Calculated properties

r2SCAN predicts that a neutral Rh interstitial in SrRh6SiAs3 (P-6m2) (33-atom cell) has a maximum host-atom displacement of 0.495 Å. HSE06 predicts that a (1 0 0)-oriented surface of AgAl (C2/m, #12) (12.2 Å thick film) (remark: doubtful: it includes the strain energy of another functional's geometry) has a surface energy per unit area of 1.13 J m⁻².